| Compound | Symmetry | Case | Theory | Remark | Result |
|---|---|---|---|---|---|
| K2O | Pnma, no. 62 | - | r2SCAN | - | hole effective mass (harmonic mean over directions) 3.240 m_0; median of the optical transition energies 7.461 eV |
| CsCl-type BaS | - | at 3 GPa | HLE17 | - | hole effective mass (harmonic mean over directions) 0.564 m_0 |
| CF2OS | P21/c, no. 14 | - | rVV10 | doubtful | hole effective mass (harmonic mean over directions) 3.027 m_0 |
| MgCdHg2Se4 | P3m1, no. 156 | P3m1 order with 30% unlike pairs | r2SCAN | doubtful: the gap is so narrow that the bands may be inverted | hole effective mass (harmonic mean over directions) 0.143 m_0 |
| MgAl2S4 | R-3m, no. 166 | - | r²SCAN+D3(BJ) | - | hole effective mass (harmonic mean over directions) 0.966 m_0; Voigt–Reuss–Hill shear modulus 24.27 GPa; E_VRH 61.19 GPa; single-crystal elastic constant C11 120.4 GPa; single-crystal elastic constant C12 43.35 GPa |
| Mg4SiGe3P2As6 | P1, no. 1 | -0.75% uniaxial strain along [001] | r2SCAN | - | hole effective mass (harmonic mean over directions) 0.254 m_0; ΔE vs. the undeformed cell 0.337 meV atom⁻¹; stress along the uniaxial loading direction (positive for tension) -0.579 GPa |
| half-Heusler TiPtGe | F-43m | - | rSCAN | - | hole effective mass (harmonic mean over directions) 0.623 m_0 |
| MgCdZn4Se6 | P3m1, no. 156 | - | r2SCAN | - | hole effective mass (harmonic mean over directions) 0.444 m_0 |
| SiC2N4 | Pn-3m, no. 224 | +2% biaxial strain in the (001) plane | mBJ | doubtful | hole effective mass (harmonic mean over directions) 1.137 m_0 |
| C7H8N4Te | P21, no. 4 | -3% biaxial strain in the (010) plane, other dimensions held | mBEEF | doubtful | hole effective mass (harmonic mean over directions) 7.115 m_0 |
| C2H8CoN2O4Te2 | P21/c, no. 14 | at 8 GPa | HSE06 | doubtful | hole effective mass (harmonic mean over directions) 0.747 m_0 |
| Ag3P11 | Cm, no. 8 | at 1.5 GPa | LDA | - | hole effective mass (harmonic mean over directions) 0.336 m_0 |
| Pb2HfZrO6 | P4/mmm | - | PBEsol | doubtful | hole effective mass (harmonic mean over directions) 1.613 m_0 |
| KRb3Li4Te4 | I4mm, no. 107 | - | HISS | doubtful | hole effective mass (harmonic mean over directions) 0.801 m_0 |
| Ba3P2O8 | R-3m | - | HSE06 | doubtful: two programs disagree under PBEsol | hole effective mass (harmonic mean over directions) 2.093 m_0 |
| C2H6N4Se2 | P21/c, no. 14 | at 3 GPa | LDA | - | hole effective mass (harmonic mean over directions) 1.208 m_0 |
| CdGe2O5 | P-1 | - | r2SCAN | doubtful | hole effective mass (harmonic mean over directions) 4.129 m_0 |
| K2NaLiPbO4 | Cm | - | r2SCAN | doubtful | hole effective mass (harmonic mean over directions) 3.852 m_0 |
| C26H26S2 | P-1, no. 2 | at 1 GPa | SCC-DFTB+LJ (tight binding) | - | hole effective mass (harmonic mean over directions) 3.686 m_0 |
| Sr3In3Ge2TaO14 | P321, no. 150 | - | SCAN | doubtful | hole effective mass (harmonic mean over directions) 4.407 m_0 |
| C2H6Hg | P21/c, no. 14 | - | LDA | doubtful | hole effective mass (harmonic mean over directions) 2.086 m_0 |
| MgGeO3 | P21/m, no. 11 | -1.5% uniaxial strain along [010] | LMBJ | doubtful | hole effective mass (harmonic mean over directions) 4.325 m_0 |
| B8P6SbAs | Amm2 | -1.2% uniaxial strain along [001] | GFN1-xTB (tight binding) | - | hole effective mass (harmonic mean over directions) 0.238 m_0; ΔE vs. the undeformed cell 1.360 meV atom⁻¹; stress along the uniaxial loading direction (positive for tension) -2.865 GPa |
| InSeBr | P3m1, no. 156 | - | WC | doubtful | hole effective mass (harmonic mean over directions) 0.479 m_0 |